Simulation summary

MgThBr$_{6}$ (space group C2/m) by rVV10 → volume per atom 33 Å^3/atom
La$_{4}$Al$_{3}$GaO$_{12}$ (space group P$\bar{1}$) by SevenNet-0 (machine-learned potential) → lowest q = 0 optical phonon frequency ν$_{opt}$ (minus sign if imaginary) 21.42 1/cm
WTiC (space group P$\bar{3}$m1), lattice fixed to that of WMoC by r²SCAN → average DOS within approximately ±0.2 eV of the Fermi level 0.555 states/eV per atom, intraband plasma frequency ω$_{p}$ (isotropic average) 3.316 eV, in-plane Drude plasma frequency 3.685 eV, Drude plasma frequency for light polarized along c 2.413 eV, bulk resistivity × MFP, directional mean 13.77 10⁻¹⁶ Ω m², basal-plane ρλ 11.43 10⁻¹⁶ Ω m²
CaGe (space group Cmcm), biaxially strained by +1.5% in the (001) plane by r²SCAN (remark: without LO-TO splitting) → top zone-centre optical mode 218 1/cm